First-principles data

* BF3 on fluorinated rutile TiO2(110) (5.2 terminal F and 5.2 bridging F per nm²), coverage 0.87 per nm², intact: r2SCAN+rVV10 (remark: the surface is metastable, as it has a lower form) d_min(B_ads···F_surf), nonbonded 2.36 Å, largest B-F bond length change, adsorbed minus free molecule 0.007 Å
* BMe3 adsorbed on fluorinated monoclinic HfO2(-111), with 18.3 F per nm², coverage 0.76 per nm², intact: r2SCAN+rVV10 (remark: the surface is metastable, as it has a lower form) d_min(B_ads···F_surf), nonbonded 2.53 Å